Within r2SCAN+D3(BJ)+SOC, BaPt2Al2 (100) (space group I4/mmm, no. 139) (thickness t = 8.5 Å) is found to have a computed Eg of 0.0 eV.
CsIBrF (space group I4/mmm) was studied in r2SCAN, where its formation energy equals -1.6 eV per atom.
An isolated sheet of WMoS2Te2 was studied in r2SCAN, where its a equals 3.366 Å, its lattice parameter b equals 5.833 Å and its geometric thickness (center to center of the outermost atoms) equals 3.360 Å.
Within PBEsol, an Al_{C} center in AgBC4N4 (space group P-43m, no. 215) (site fraction 1/16) is found to have an a of 5.656 Å, an average distance from the dopant site to its nearest neighbor of 1.796 Å and a volume change per atom of -1.798 %.
Within r2SCAN, GaAs (100) (space group P42/mnm, no. 136) (thickness t = 10.4 Å) is found to have an IP of 5.3 eV. Experimentally, GaAs (F-43m) has an ionisation energy of 5.4 eV (single crystal, (100) face, 298 K, photoemission yield spectroscopy).
MgYAu2 (space group P63/mmc, no. 194) was studied in SOGGA, where its density of states within about 0.2 eV of the Fermi energy equals 0.625 states/eV per atom.
Within optPBE-vdW, a Se_{Cl} center in a sheet of RuTlOCl4 (site fraction 1/16) is found to have a density of states within about 0.4 eV of the Fermi energy of 0.396 states/eV per atom.
A Cr_{Fe} center (site 1 of 3) in Fe6Pt3PdNi2 (space group P4/mmm, no. 123) (Cr doping level: 16.7%) was studied in r2SCAN, where its density of states within about 0.4 eV of the Fermi energy equals 0.744 states/eV per atom, its spin polarization P close to the Fermi level equals -34.71 %, its net spin magnetization integrated over the cell equals 21.13 μB and its maximum local spin moment equals 3.273 μB.